Simulation summary

[DFT (r2SCAN)] tetragonal PoTe4At5 (space group I4/mmm): calculated band gap = 0.00 eV
[DFT (r2SCAN)] triclinic Ga2OF4 (space group P-1): incompressibility = 98 GPa
[DFT (r2SCAN)] cubic Y3CaCO3 (space group Pm-3m): ρ = 5.25 g cm⁻³, formation energy with respect to competing phases = 11 meV per atom, crystal binding energy relative to isolated atoms = 6.41 eV atom⁻¹, D(E_F) = 0.17 per eV per atom
[DFT (r2SCAN)] tetragonal Al2Re (space group I4/mmm): largest local moment = 0.49 μ_B, magnetisation μ_0M = 0.23 T, absolute value of the spin polarization at E_F = 54 %
[DD-RSH-CAM with spin-orbit coupling] hexagonal ZnKAs (space group P63/mmc): calculated band gap = 1.39 eV
[hybrid DFT (HSE06)] orthorhombic MgGeAsP (space group I212121): calculated band gap = 1.96 eV
[DFT (r2SCAN)] Zn2AsN3 (space group Imm2): volume = 11.5 A^3/atom
[hybrid DFT (HSE06)] tetragonal Au3GdO6 (space group I41/a): calculated band gap in the presence of spin-orbit coupling = 2.94 eV, ρ = 10.12 g cm⁻³, formation energy with respect to competing phases = 31 meV per atom
[hybrid DFT (HSE06)] thorite (ThSiO4): calculated band gap = 6.92 eV
[hybrid DFT (HSE06)] cubic ordered Ga0.75Al0.25P (space group P-43m): volume = 20.4 A^3/atom
[DFT (r2SCAN)] cubic Ga4GeAs3 (space group P-43m): majority-minus-minority spin polarisation of the current = 0.00 %, smallest unscreened plasma frequency for any polarisation direction = 3.90 eV, intraband plasma frequency maximised over crystal directions = 3.90 eV, product of bulk resistivity and electron mean free path = 21.0 10⁻¹⁶ Ω m², ρλ figure of merit along the optimum axis = 21.0 10⁻¹⁶ Ω m², highest ρλ among the transport axes = 21.0 10⁻¹⁶ Ω m²
[DFT (r2SCAN)] cubic perovskite FeSrO3: ρ = 5.66 g cm⁻³, formation energy with respect to competing phases = -16 meV per atom, crystal binding energy relative to isolated atoms = 5.28 eV atom⁻¹, D(E_F) = 0.17 per eV per atom; vs experiment: density = 5.488 g/cm³ (perovskite, from unit-cell volume)